bare TiN(100), reaction W(CO)6 → W(CO)5* + CO* at a full inhibitor layer of aniline (bound by aniline → C6H6N* + ½ H2; 4.5 per nm²), 1.78 nm² cell by r²SCAN+rVV10 (remark: not checked against measurements) -> E(adsorbed products) − E(separated reactants) 0.93 eV
amorphous HfO2 surface bearing 6.7 OH groups per nm², reaction Hf(NO3)4 → Hf(NO3)3* + NO3* at a full inhibitor layer of (dimethylamino)trimethylsilane (bound by SiMe3(NMe2) + H* → SiC3H9* + C2H7N; 2.5 per nm²), supercell area of 1.19 nm² by rev-vdW-DF2//r²SCAN+rVV10 (remark: not checked against measurements; one patch of a glass that a learned potential made) -> E(adsorbed products) − E(separated reactants) -0.41 eV
clean (0001) surface of ruthenium, reaction Ru(tmm)(CO)3 → Ru(tmm)(CO)2* + CO* (Ru(tmm)(CO)3 = tricarbonyl(trimethylenemethane)ruthenium) at a full inhibitor layer of benzenethiol (bound by PhSH → C6H5S* + ½ H2; 1.9 per nm²), less one molecule per cell,, supercell area of 1.57 nm² by r²SCAN+rVV10 (remark: not checked against measurements; the inhibitors move aside, over an unknown barrier) -> E(adsorbed products) − E(separated reactants) -3.83 eV
pristine (100) surface of TiC, reaction Ru(tmm)(CO)3 → Ru(tmm)(CO)2* + CO* (Ru(tmm)(CO)3 = tricarbonyl(trimethylenemethane)ruthenium) at a full inhibitor layer of butanethiol (bound by BuSH → C4H9S* + H*; 2.5 per nm²), supercell area of 1.21 nm² by rev-vdW-DF2//r²SCAN+rVV10 (remark: not checked against measurements) -> E(adsorbed products) − E(separated reactants) -0.36 eV
clean (110) surface of tungsten, reaction [C4H9S]* + ZrCl4 → Cl* + [C4H9S]ZrCl3* at a full inhibitor layer of butanethiol (bound by BuSH → C4H9S* + ½ H2; 6.1 per nm²), less one molecule per cell,, supercell area of 1.48 nm² by r²SCAN+rVV10 (remark: not checked against measurements; the reference layer relaxed to a lower form) -> E(adsorbed products) − E(separated reactants) -1.55 eV, reaction energy from the separated reactants to the separated products 1.65 eV
amorphous Al2O3 surface bearing 7.2 OH groups per nm², reaction O-[C10H23Si]* + MoO2Cl2 → O-MoOCl2(O[C10H23Si])* at a full inhibitor layer of (dimethylamino)dimethyl(octyl)silane (bound by SiMe2(nOct)(NMe2) + H* → SiC10H23* + C2H7N; 2.7 per nm²), supercell area of 1.11 nm² by optB88-vdW//r²SCAN+rVV10 (remark: not checked against measurements; one patch of a glass that a learned potential made; the slab has a lower form) -> E(adsorbed products) − E(separated reactants) -0.90 eV
amorphous SiO2 surface bearing 4.1 OH groups per nm², reaction O-[C3H9Si]* + Cu(dmap)2 → O-Cu(dmap)* + [C3H9Si]dmap (Cu(dmap)2 = bis(1-dimethylamino-2-propoxo)copper) at a full inhibitor layer of (dimethylamino)trimethylsilane (bound by SiMe3(NMe2) + H* → SiC3H9* + C2H7N; 2.8 per nm²), less one molecule per cell,, supercell area of 1.45 nm² by r²SCAN+rVV10 (remark: not checked against measurements; one patch of a glass that a learned potential made; the slab has a lower form) -> E(adsorbed products) − E(separated reactants) 0.21 eV, reaction energy from the separated reactants to the separated products 0.75 eV
bare Co(0001), reaction HfCp2Cl2 → Hf(C5H5)2Cl* + Cl* (HfCp2Cl2 = dichlorobis(cyclopentadienyl)hafnium), 0.84 nm² cell by RPBE//r²SCAN+rVV10 (remark: not checked against measurements) -> ΔE_r for forming the adsorbed products from the non-interacting reactants, with the surface annealed 0.98 eV
amorphous TiO2 with adsorbed O-Ru(EtCp)* (OH density 4.1 per nm²) from the reaction of Ru(EtCp)(NC4H4) with O-H* that releases pyrrole (C4H4NH), reaction Ru(EtCp)* + H2 → RuH* + EtCpH, supercell area of 1.46 nm² by r²SCAN+rVV10 (remark: not checked against measurements; one patch of a glass that a learned potential made) -> reaction energy from the separated reactants to the separated products 1.85 eV
OH-covered wurtzite CoO(0001) (5.7 bridging OH/nm²) as a model for the native oxide on Co, reaction O-[C3H9Si]* + Hf(NMe2)4 → O-Hf(NMe2)3* + [C3H9Si]NMe2 (Hf(NMe2)4 = tetrakis(dimethylamido)hafnium) at a full inhibitor layer of (dimethylamino)trimethylsilane (bound by SiMe3(NMe2) + H* → SiC3H9* + C2H7N; 2.8 per nm²), supercell area of 1.40 nm² by r²SCAN+rVV10 (remark: not checked against measurements; other bonds change too) -> reaction energy from the separated reactants to the separated products 0.08 eV
clean (111) surface of copper, reaction C4H3S* + H2O → thiophene + OH* at a full inhibitor layer of thiophene (bound by thiophene → C4H3S* + ½ H2; 4.7 per nm²), supercell area of 1.48 nm² by r²SCAN+rVV10 (remark: this method missed its lab check on layers' densities and losses; the reference surface relaxed to a lower form; the surface rearranged as it relaxed) -> E(adsorbed products) − E(separated reactants) -0.78 eV, reaction energy from the separated reactants to the separated products -0.14 eV, desorption energy of the gaseous by-product 0.64 eV
a-MoO3 surface (4.1 OH nm⁻²) representing the native oxide of molybdenum, reaction Ru(tmm)(CO)3 → Ru(tmm)(CO)2* + CO (Ru(tmm)(CO)3 = tricarbonyl(trimethylenemethane)ruthenium) at a full inhibitor layer of butanethiol (bound by BuSH + OH* → C4H9S* + H2O; 4.1 per nm²), supercell area of 1.46 nm² by HSE06-D3(BJ)//r²SCAN+rVV10 (remark: not checked against measurements; one patch of a glass that a learned potential made) -> E(adsorbed products) − E(separated reactants) 1.34 eV
clean (001) surface of C54-type TiSi2, reaction [C2H3O2]* + Hf(NMe2)4 → NMe2* + [C2H3O2]Hf(NMe2)3* (Hf(NMe2)4 = tetrakis(dimethylamido)hafnium) at a full inhibitor layer of acetic acid (bound by AcOH → C2H3O2* + H*; 3.2 per nm²), supercell area of 1.57 nm² by optB88-vdW//r²SCAN+rVV10 (remark: not checked against measurements; the slab has a lower form) -> E(adsorbed products) − E(separated reactants) -0.64 eV
Si0.5Ge0.5(100)-(2×1):H (1 H per dimer atom), reaction Ge-H* + MoO2Cl2 → Ge-Cl* + MoHO2Cl, supercell area of 1.22 nm² by optB88-vdW//r²SCAN+rVV10 (remark: not checked against measurements; one random arrangement of the alloy) -> E(adsorbed products) − E(separated reactants) 0.07 eV, reaction energy from the separated reactants to the separated products 0.58 eV, desorption energy of the gaseous by-product 0.51 eV
product state of O-H* + Ru(dmpd)2 → O-Ru(dmpd)* + Hdmpd on amorphous Ta2O5 with 4.7 OH per nm², reaction Ru(dmpd)* + H2 → RuH(dmpd)* + H* (with that H on an atom that held the fragment), supercell area of 1.27 nm² by r²SCAN+rVV10 (remark: not checked against measurements; one patch of a glass that a learned potential made; the precursor's own reaction is doubtful; the slab has a lower form) -> E(adsorbed products) − E(separated reactants) 0.64 eV
H/Ge(100)-(2×1) at one H per dimer atom, reaction Ge-H* + Ru(tmm)(CO)3 → Ge-Ru(CO)3(tmm·H)* (Ru(tmm)(CO)3 = tricarbonyl(trimethylenemethane)ruthenium), supercell area of 1.28 nm² by HSE06-D3(BJ)//r²SCAN+rVV10 (remark: not checked against measurements) -> E(adsorbed products) − E(separated reactants) -1.37 eV
amorphous Si3N4 bearing 4.3 fluorine atoms and 4.3 NH groups per square nanometer, reaction N-H* + Mo(PhEt)2 → N-Mo(PhEt)(PhEt·H)* (Mo(PhEt)2 = bis(ethylbenzene)molybdenum), supercell area of 1.16 nm² by optB88-vdW//r²SCAN+rVV10 (remark: not checked against measurements; a structure isn't fully relaxed; its edge-sharing tetrahedra may be unusually reactive; one patch of a glass that a learned potential made; the slab has a lower form) -> E(adsorbed products) − E(separated reactants) -0.13 eV
Si(100)-(2×1), with one NH2 and one H on each dimer, and every NH2 on the same side of the row, reaction [C4H9S]* + Ru(tmm)(CO)3 → [C4H9S]Ru(tmm)(CO)2* + CO (Ru(tmm)(CO)3 = tricarbonyl(trimethylenemethane)ruthenium) at a full inhibitor layer of butanethiol (bound by BuSH + NH2* → C4H9S* + NH3; 3.4 per nm²), 1.18 nm² cell by optB88-vdW//r²SCAN+rVV10 (remark: not checked against measurements) -> E(adsorbed products) − E(separated reactants) 0.59 eV, reaction energy from the separated reactants to the separated products 0.60 eV
hydroxylated monoclinic ZrO2(-111), with 4.5 bridging OH per nm², reaction [C4H9S]* + Zr(NMe2)4 → NMe2* + [C4H9S]Zr(NMe2)3 (Zr(NMe2)4 = tetrakis(dimethylamido)zirconium) at a full inhibitor layer of butanethiol (bound by BuSH + OH* → C4H9S* + H2O; 3.0 per nm²), 1.33 nm² cell by ωB97M-V//r²SCAN+rVV10 (remark: not checked against measurements) -> reaction energy from the separated reactants to the separated products 0.84 eV
clean (111) surface of platinum, reaction C5H7O2* + H2 → Hacac + H* at a full inhibitor layer of acetylacetone (enol) (bound by Hacac → C5H7O2* + ½ H2; 2.4 per nm²), supercell area of 1.67 nm² by rev-vdW-DF2//r²SCAN+rVV10 (remark: r2SCAN+rVV10 missed its lab check on layers' densities and losses) -> E(adsorbed products) − E(separated reactants) -0.41 eV, reaction energy from the separated reactants to the separated products 0.44 eV, desorption energy of the gaseous by-product 0.85 eV
bare cubic TaN(100), distorted, reaction C4H12NSi* + NH3 → C4H14N2Si + H* at a full inhibitor layer of bis(dimethylamino)dimethylsilane (bound by SiMe2(NMe2)2 → SiC4H12N* + C2H6N*; 1.3 per nm²), 1.54 nm² cell by optB88-vdW//r²SCAN+rVV10 (remark: r2SCAN+rVV10 missed its lab check on layers' densities and losses; a structure isn't fully relaxed; its electronic state is in doubt; the ideal slab's distortion is peculiar to this cell) -> reaction energy from the separated reactants to the separated products 1.38 eV